crystal & case & functional & remark & result \\
\hline
rearranged form of bare β-Si3N4(0001) & one impact of a neutral 5 eV H atom, incident along the normal, aimed at a point 0.1 Å from the highest Si atom, on a line that passes 0.10 Å from Si 0.6 Å below the top and 1.66 Å from N at the top, slab at 0 K, depths below the host's highest atom, negative above it & r²SCAN molecular dynamics & one trajectory, not a mean & projectile kinetic energy at 12.2 fs 4.60 eV; projectile kinetic energy at 14.3 fs 4.54 eV \\
bare TiN(100) & one impact of a neutral 25 eV Ar atom, incident along the normal, on a line that passes 1.08 Å from N at the top and 1.12 Å from Ti 0.2 Å below the top, slab at 0 K, depths below the host's highest atom, negative above it & r²SCAN molecular dynamics & one trajectory, not a mean & projectile kinetic energy at 38.5 fs 1.77 eV; projectile kinetic energy at 65.5 fs 1.43 eV; projectile kinetic energy at 88 fs 2.22 eV; projectile kinetic energy at 107.6 fs 2.62 eV; projectile kinetic energy at 140.7 fs 3.04 eV; projectile kinetic energy at 158.7 fs 3.09 eV \\
fluorinated monoclinic HfO$_{2}$(-111) at a coverage of 18.3 F nm⁻² & one impact of a neutral 25 eV Br atom, 0° off-normal, 0 K slab, initial line of flight 1.14 Å from F (1.0 Å above z = 0) and 1.30 Å from Hf (0.5 Å below), depth z positive into the slab from the outermost host atom & r²SCAN molecular dynamics & one trajectory, not a mean & projectile kinetic energy at 52.5 fs 6.51 eV; projectile kinetic energy at 60.7 fs 4.58 eV; projectile kinetic energy at 120.3 fs 1.54 eV; projectile kinetic energy at 182.3 fs 1.52 eV; projectile kinetic energy at 215.3 fs 1.53 eV; projectile kinetic energy at 281.3 fs 1.65 eV \\
bare Si(100), with buckled dimers (p(2×2)) & one impact of a neutral 75 eV Ar atom, incident along the normal, on a line that passes 1.79 Å from Si at the top and 0.84 Å from Si 1.4 Å below the top, slab at 0 K, depths below the host's highest atom, negative above it & r²SCAN molecular dynamics & one trajectory, not a mean & projectile kinetic energy at 21.9 fs 47.98 eV; projectile kinetic energy at 22.8 fs 44.15 eV; projectile kinetic energy at 67.4 fs 4.11 eV; projectile kinetic energy at 218.9 fs 0.73 eV; projectile kinetic energy at 389.9 fs 2.12 eV; projectile kinetic energy at 503.9 fs 2.30 eV \\